Simulation summary

the reaction CH3CCH* → CH3CC* + H* on Ru(10-11); rev-vdW-DF2; length of the breaking C-H bond in the transition state 1.48 angstrom; absolute value of the transition-state imaginary frequency, frozen slab 805 cm⁻¹; total net Bader charge of the adsorbed species in the TS geometry -0.60 e; ZPE(TS) − ZPE(reactant state) -0.14 eV
the reaction CHCHCHCHCH* → CHCHCHCHC* + H* on W(110); rev-vdW-DF2; length of the breaking C-H bond in the transition state 1.54 angstrom; absolute value of the transition-state imaginary frequency, frozen slab 1024 cm⁻¹; total net Bader charge of the adsorbed species in the TS geometry -1.85 e; ZPE(TS) − ZPE(reactant state) -0.07 eV